DFT results

In2GaAl3Sb6 [Pm, monoclinic], neutral point defect V(Sb) (site 5 of 6), 24-atom simulation cell by HSE06 → calculated HOMO-LUMO energy gap ΔE_HL 0.000 eV
calcium titanate-type magnesium aluminium oxide, point defect Ge(O) (next to 3 Al), substitution level 1/24 by HSE06 → calculated maximum gap around the Fermi energy 3.150 eV, calculated HOMO-LUMO energy gap ΔE_HL 1.726 eV